Computed values

dehydrated a-SiO2 (strained, exposed Si sites, 1.4 free OH nm⁻²), Cl atom (bonded to Al; one of 3 alike) of intact adsorbed AlCl3, coverage 0.69 per nm²
functional: r²SCAN ΔSCF on r²SCAN+rVV10 geometries
remark: its lab check passed, but had no case like this; one small patch, and a learned potential made the glass; the surface is metastable, as it has a lower form; at best metastable, as a reacted form is lower
EB(Cl 2p3/2) (adsorbate-free surface E_vac = 0, calibrated to one experimental line): 204.54 eV